Sc2Mg2Ag2CdTl [P-4m2] by r2SCAN meta-GGA -> 400–700 nm absorption cross section per volume of a sphere in water in the small-particle limit 17 μm²/μm³, 700–1350 nm absorption cross section per volume of a sphere in water in the small-particle limit 6.4 μm²/μm³
CaAg10In2 [Fmmm] by r2SCAN meta-GGA -> 400–700 nm absorption cross section per volume of a sphere in water in the small-particle limit 23 μm²/μm³, 700–1350 nm absorption cross section per volume of a sphere in water in the small-particle limit 2.3 μm²/μm³